Simulation summary

According to r²SCAN ΔSCF on r²SCAN+rVV10 geometries, a surface Ni atom (bonded to 4 Si, and to Cl of the adsorbate; 0.2 Å above the adsorbate-free surface's top heavy atom) beside reacted SiH2Cl2 (split into ClH2Si (on Ni and Si) and Cl (on Si)) on clean NiSi(010) (Pnma setting, b the shortest axis) (surface concentration Γ = 0.89 nm⁻²) (remark: its lab check passed, but had no case like this; the thin slab distorts; the surface is metastable, as it has a lower form; other products may be lower) has a XPS chemical shift of Ni 2p3/2 from the substrate component of -0.93 eV, a Ni 2p3/2 XPS shift due to initial-state effects, measured from the substrate's own peak of -0.93 eV and a Ni 2p3/2 final-state shift vs. the substrate line of 0.00 eV.